DFT results

Crystal; Symmetry; Case; Method; Remark; Result
amorphous Ga-Zn oxide (Ga:Zn = 1:5); -; O atom (neighbours Zn at 1.92 Å (which has 4 O), Ga at 1.96 Å (5 O), Zn at 2.05 Å (4 O), Zn at 2.11 Å (4 O)), defect-free, quenched sample 6, 1 eV broadening, energy scale calibrated to ZnO's measured peak; r2SCAN with half a core hole; "such values missed their lab check; a learned potential made the glass"; "O K-edge XANES onset energy at σ = 0.25 Mb 532.31 eV; O K-edge XAS centroid (528–548 eV) 538.90 eV; energy of the 1st of 3 peaks in the oxygen K-edge X-ray absorption spectrum 536.0 eV; O K-edge absorption peak energy (2nd of 3 peaks) 539.9 eV; O K-edge photoabsorption peak location (no. 3 of 3) 546.1 eV"
HF(ads) → F(ads) + H(ads) on Mo3Si(110) (Si termination) with 17.7 F nm⁻² preadsorbed; -; lateral cell area: 1.35 nm²; r2SCAN+rVV10//rev-vdW-DF2; "the same calculation in rev-vdW-DF2 missed its lab check on clean surfaces' barriers; the barrier may be too high, as the path starts above the reactants' lowest state; the surface itself rearranges; the layer rearranges into a higher form than its reference, and a lower one may exist"; "ETS − E(gas-phase reactant) 1.73 eV; transition-state destabilization relative to the clean surface, both energies referenced to the gas (positive = less stable) 1.64 eV"
amorphous In-Ga-Zn oxide (In:Ga:Zn = 4:1:1); -; "metal with a share of the trapped electrons at an O vacancy holding one H (charge -1; with two electrons trapped on metals)"; HSE06 ΔSCF on r2SCAN geometries; "not checked against measurements; a learned potential made the glass; without the cell's charged background, about 0.2 eV higher per unit of positive charge; most sites may ionize in a larger cell; some sites aren't minima in HSE06; some sites include a lasting rearrangement of the glass; most sites are probably less stable than at charge +1"; "mean Ga 2p core-level binding-energy shift over 9 Ga sites (relative to the Ga mean in the defect-free film) -0.40 eV; minimum Ga 2p core-level binding-energy shift over 9 Ga sites (relative to the Ga mean in the defect-free film) -0.68 eV; Ga 2p binding energy minus its mean over Ga atoms in the defect-free film, highest of 9 sites where the atom in question is Ga -0.04 eV; mean In 3d core-level binding-energy shift over 33 In sites (relative to the In mean in the defect-free film) -0.31 eV; minimum In 3d core-level binding-energy shift over 33 In sites (relative to the In mean in the defect-free film) -0.84 eV; In 3d binding energy minus its mean over In atoms in the defect-free film, highest of 33 sites where the atom in question is In 0.23 eV"
reaction chd* → cyclo[CH2CHCHCHCHCH]* + H* on Ir(111) precovered with 3.1 acac per nm²; -; 1.61 nm² cell, acac: acetylacetonate, chd: 1,3-cyclohexadiene; harmonic transition-state theory on RPBE//rev-vdW-DF2; "the layer has a lower arrangement that the search missed; the layer rearranges into a higher form than its reference, and a lower one may exist; the search may have missed a lower arrangement of the layer; may be too fast, as any rise to the separated fragments isn't counted"; common logarithm of the reaction probability per surface collision from the gas phase at 300 °C, layer blocking not included -33.3
non-polar orthorhombic (Pbcn) HfO2 with Y on 12.5% of the cation sites and W on 6.25% of the cation sites; -; stress-free, one quasi-random Hf26Y4W2O64 cell; r2SCAN meta-GGA; not checked against measurements; total energy difference with respect to the polar Pca2_1 polymorph 14.4 meV per formula unit
rhombohedral YOF; -; vanadium replacing Y; DD-RSH-CAM; this method missed its lab check on levels; "ZPL energy for electron capture by the +1 charge state 4.79 eV; structural relaxation energy after a defect of charge +1 captures an electron 1.81 eV; avg. phonon energy (e⁻ capture at q = +1) 84 meV; lower bound to the Huang-Rhys S factor for electron capture at a centre in charge state +1 21.6; classical barrier for electron capture by multiphonon emission at a center of charge +1 1.22 eV; emission maximum assuming radiative electron capture by a center of charge +1 2.98 eV"
Ni(111) (clean surface); -; "surface Ni atom (bonded to 9 Ni, and to Cl of the adsorbate; level with the adsorbate-free surface's top heavy atom; one of 3 alike) beside reacted MoO2Cl2 (split into ClMoO2 (on Ni) and Cl (on Ni)), surface concentration Γ = 1.20 nm⁻²"; r2SCAN ΔSCF on r2SCAN+rVV10 geometries; "its lab check passed, but had no case like this; other products may be lower; about the mean of a spin-split line"; "ΔBE(Ni 2p3/2) vs. the substrate peak -0.22 eV; Ni 2p3/2 XPS shift due to initial-state effects, measured from the substrate's own peak -0.30 eV; final-state (screening) contribution to the Ni 2p3/2 binding energy shift from the substrate line 0.08 eV"
β-Ga2O3; -; defect pair of Ti replacing Ga and Si replacing Ga, charge +1, spin 1/2, on the Ga site with 4 O at a mean 1.84 Å and the Ga site with 6 O at a mean 2.00 Å, about Cs symmetry, nucleus: Ga with 6 O at 1.93 to 2.08 Å, 3.07 Å from the atom with the most spin, mean of 2 alike; HSE06 hybrid DFT; -; "nuclear quadrupole coupling constant (NQCC) of gallium-69 -7.67 MHz; nuclear quadrupole coupling asymmetry η 0.86; net unpaired spin inside the atomic Voronoi polyhedron 0.007 electrons; PAW-sphere s spin population of the atom 0.006 electrons; p-orbital spin population in the atom's PAW sphere 0.002 electrons; integrated d spin density inside the atomic PAW sphere 0.001 electrons"
heavily silicon-doped GaAlAs2 (P-4m2) with 12.5% gallium-site substitution (1.4×10²¹ cm⁻³); -; ordered alloy, neutral dopants in a periodic supercell, undoped r2SCAN lattice parameters, without SOC; LAK on r2SCAN geometries; the same calculation in HSE06 missed its lab check; calculated doping-induced band gap change between the host-like band edges -0.110 eV
C on Si's site with added H near the interface of nitrided SiO2 on 4H-SiC(11-20); -; interface 1, depth 6.8 Å on the 4H-SiC side; HSE06 hybrid DFT; one site in one model; net spin moment, q = -1 0.00 Bohr magnetons
AlAs; -; O replacing As, spin magnetic moments of 0 and 1 μB in charge states +1 and 0, respectively; HSE06 hybrid DFT; "other motions may carry the capture; such barriers missed their lab check, and real ones can be far lower"; Marcus barrier for electron capture in charge state +1 0.02 eV
perovskite SrHfO3 with 2 K on the Sr site and 1 O vacancy in 8 formula units; -; cell relaxed to zero stress, most favorable configuration found, in space group Pm; DD-PBE0 on r2SCAN+rVV10 geometries; not checked against measurements; calculated band gap Eg 4.77 eV
Rh(100) surface carrying 3.5 adsorbed sulfur atoms per nm², with no termination before adsorption; -; A = 1.15 nm² per surface cell; r2SCAN+rVV10; its electronic state is in doubt; "mean Bader charge before modification of surface Rh bonded to 1 S of the added atoms -0.04 e; mean net atomic charge (Bader) after modification, surface Rh with 1 added S neighbours 0.06 e; pre-modification average Rh–Rh back-bond distance (bonds that remain unbroken) at surface Rh sites that bind 1 added S 2.650 Å; mean Rh–Rh back-bond length after modification, intact back bonds of surface Rh bonded to 1 added S 2.670 Å"
amorphous In-Zn oxide (In:Zn = 1:1); -; "O atom (bonded to 3 In and 1 Zn; to 3 In without the defect; 3.61 Å from the defect) at interstitial H (charge -1; as a hydroxyl; nearest metals Zn at 2.6 Å, Zn at 2.6 Å, In at 2.7 Å, In at 2.7 Å and Zn at 3.0 Å)"; r2SCAN meta-GGA; "such values missed their lab check; a learned potential made the glass; it may ionize in a larger cell; metals trap two of the electrons, and in HSE06 such forms are almost never as stable as charge +1; includes a lasting rearrangement of the glass"; "oxygen-17 quadrupolar coupling C_Q 5.22 MHz; asymmetry parameter of the nuclear quadrupole interaction 0.68"
NbAl3; I4/mmm; Pd dissolved, chemical potentials bounded by the elemental phases or spontaneous vacancy formation, competing compounds not considered; PBEsol on r2SCAN geometries; the same calculation in r2SCAN missed its lab check; "Nb-rich equilibrium activation enthalpy of diffusion via V_Al, with its most stable site as the zero of energy 3.92 eV; Al-rich equilibrium activation enthalpy of diffusion via V_Al, with its most stable site as the zero of energy 5.42 eV"
amorphous oxide of In and Zn in the atomic ratio 1:5; -; "Zn atom (bonded to 4 O; 3.95 Å from the defect) at two interstitial H from a split H2 (charge 0; as one H on metal and a hydroxyl; the metals nearest to either H are Zn at 1.7 Å, Zn at 1.7 Å, Zn at 2.3 Å, Zn at 2.4 Å and Zn at 2.6 Å)"; r2SCAN meta-GGA; "such values missed their lab check; a learned potential made the glass"; "nuclear quadrupole coupling constant C_Q of ⁶⁷Zn -25.6 MHz; asymmetry parameter of the nuclear quadrupole interaction 0.78"
clean monoclinic HfO2(001); -; ordered monolayer of the phosphonic acid C6H2F5O3P (R-PO(OH)2 → RPO3H* + H*, R = pentafluorophenyl, H* on a surface anion), molecules packed at 3.79 per nm², 2 to a cell; rev-vdW-DF2; "this kind of calculation missed its lab check; such tilts were far too large; protons moved, so the layer isn't quite the equation's product; includes a rearrangement of the surface"; average chain tilt angle with respect to the surface normal 22.5 degrees
hexagonal BN; -; defect pair of a B vacancy and O replacing N, q = -2, C2, experimental lattice constants; r2SCAN meta-GGA; -; "average distance between the defect O atom and 2 neighboring B atoms 1.375 Å; total magnetic moment (spin contribution) 0 Bohr magnetons"
otherwise pristine AlN(11-20) surface; -; "reaction H2O(g) + Cl* → OH* + HCl(g) (exchange with a surface group; the molecule's H atom bonds to the surface group's Cl atom, and the rest of the molecule stays on the surface) at a surface Al atom, adsorbate on an adjacent N: H, cell area: 1.07 nm²"; rev-vdW-DF2//r2SCAN+rVV10; not checked against measurements; "adsorption energy E_ads of the reactant (negative = exothermic) -1.97 eV; ΔE from infinitely separated reactants to infinitely separated products 0.40 eV"
amorphous oxide of In and Zn in the atomic ratio 1:2; -; O atom (bonded to 2 In and 2 Zn at 1.98 to 2.23 Å), defect-free quenched configuration #4; LAK on r2SCAN geometries; "such values missed their lab check; a learned potential made the glass; the sign means little, as η is near 1"; oxygen-17 quadrupolar coupling C_Q 2.20 MHz
gallium on the hafnium site near the interface of a-HfO2 on a-InGa3Zn2O8; -; interface 2, depth 0.8 Å into a-HfO2, 6 oxygen neighbors; HISS; "one site in one model; shallow levels aren't counted"; "stable defect charge at EF − EV = 0, with EV that of a-InGa3Zn2O8 1 e; most stable charge state when EF lies at the CBM of a-InGa3Zn2O8 -1 e"
Ti2AlN; P63/mmc; Ga diffusion via vacancies, substituting for Al, as a complex with a vacant Al site; r2SCAN meta-GGA; "not checked against measurements; activation energies built on it missed their lab check"; "migration barrier within the (001) plane 0.78 eV; E_saddle,max (solute hops) − E_min (solute–vacancy pair) 0.67 eV"
initially bare Si0.5Ge0.5(100), with buckled dimers (p(2×2)), after adsorbing 0.8 O per nm²; -; removal of one surface atom as GeO(g), 1.23 nm² cell; RPBE//r2SCAN+rVV10; "not checked against measurements; a rebuilt layer, which a real surface needn't reach; an upper bound; one random arrangement of the alloy"; E_removal (easiest site found, any ligands from the surface) 3.40 eV
Mo(C6H6)2 adsorbed on Si-terminated tetragonal MoSi2(112) precovered with 6.1 Cl per nm²; -; 1.65 nm² cell; RPBE//rev-vdW-DF2; "the same calculation in rev-vdW-DF2 missed its lab check on clean surfaces; the surface itself rearranges; includes a transfer of charge that depends on the cell, and is probably overstated; the search may have missed a lower arrangement of the layer; may include a further rebuilding of the surface"; "adsorption energy E_ads (negative = bound) -0.43 eV; adsorption energy penalty vs. the clean surface (positive = weaker binding) -0.61 eV"
R3m-phase InGaZnO4 doped on the Ga site at Pb/(Pb + Ga) = 11.1 at.% (1.4×10²¹ Pb atoms/cm³); -; host crystal with unmixed Ga and Zn layers at its undoped r2SCAN lattice constants, regularly spaced neutral dopants, without spin-orbit effects; TASK on r2SCAN geometries; not checked against measurements; "calculated band centre of the majority-spin Pb s impurity band in the band gap above the VBM 1.53 eV; calculated bottom of the majority-spin lead s level in the gap above the valence band edge 1.22 eV; calculated upper edge of the majority-spin Pb s in-gap level relative to the VBM 1.60 eV; filling of the majority-spin Pb s level in the gap 100 %; Pb projection of the majority-spin Pb s-like in-gap band 35 %"
amorphous In-Zn oxide (In:Zn = 1:3); -; "O atom (bonded to 1 In and 3 Zn; 3.44 Å from the defect) at an O vacancy (charge 0; the missing O was bonded to 4 Zn; nearest metals Zn at 1.6 Å, Zn at 1.8 Å, Zn at 1.9 Å, Zn at 2.1 Å and Zn at 3.5 Å)"; LAK on r2SCAN geometries; "such values missed their lab check; a learned potential made the glass"; oxygen-17 quadrupolar coupling C_Q -2.21 MHz
O vacancy near the amorphous SiO2/β-Ga2O3(-201) interface; -; 5.1 Å into the amorphous SiO2 from interface 1, total charge 0, reaction: Si-Si + H2O → Si-OH + H-Si; r2SCAN meta-GGA; "one path at one site in one model; an end point may not be fully relaxed; not checked against measurements"; forward barrier height 1.24 eV
zinc-blende ZnS(110), with one H2S for each top Zn, a third of them split into SH and H; -; "band of the bend of SH bonded to three Zn (the lower in wavenumber of 2 such; one mode per cell) at the reacting site after the step S-H* + HfCl4 → S-HfCl3* + HCl, 1.2 nm² cell"; r2SCAN+rVV10; "the product may have lower forms; less sure, as it couples to atoms that were held"; "ν̃_harm 604 1/cm; harmonic frequency of the deuterated isotopologue (D replacing H) 442 1/cm"
interstitial hydrogen in amorphous indium niobium oxide (In:Nb = 5:1); -; EF = E_CBM, μ = ½E(H2); HISS; "a learned potential made the glass; not checked against measurements; single trapped electrons weren't searched, and may be lower in hybrids; some of its traps are shallow in r2SCAN, and may ionise in a larger cell"; site-to-site standard deviation of the formation energy in charge state -1 0.43 eV
amorphous Ga-Zn oxide (Ga:Zn = 5:1); -; "Ga atom (neighbours O at 1.95, 1.98, 2.07, 2.12 and 2.13 Å; H at 1.71 Å; nearest metal Ga at 2.69 Å; 1.71 Å from the defect) at an O vacancy holding two H (charge 0; as two H on metals; the missing O was bonded to 3 Ga; nearest metals Ga at 1.7 Å, Ga at 1.9 Å, Ga at 2.1 Å, Zn at 2.9 Å and Ga at 3.0 Å)"; LAK on r2SCAN geometries; "such values missed their lab check; a learned potential made the glass"; "⁷¹Ga QCC (C_Q) 18.2 MHz; asymmetry parameter of the nuclear quadrupole interaction 0.86"
N on O's site in a stack of monoclinic HfO2(010) between Mo(110) electrodes; -; 7.1 Å from the electrode's outer plane at interface 1, in the monoclinic HfO2, at a site bonded to 3 Hf, 9.4×10¹³ per cm²; r2SCAN meta-GGA; "one site in one model; not checked against measurements"; formation energy with EF at the electrode Fermi level, relative to N2 and O2 molecules 3.48 eV
polar o-Hf0.5Zr0.5O2 with 6.25% of the cations replaced by Ba and 3.12% of the O sites left vacant as compensation; -; epitaxially strained to the (111) plane of the polar phase at 0% biaxial strain, in its own lowest-energy orientation, single Hf15Zr15Ba2O62 SQS; r2SCAN meta-GGA; not checked against measurements; total energy relative to the ferroelectric orthorhombic (Pca2_1) film 0.0 meV per formula unit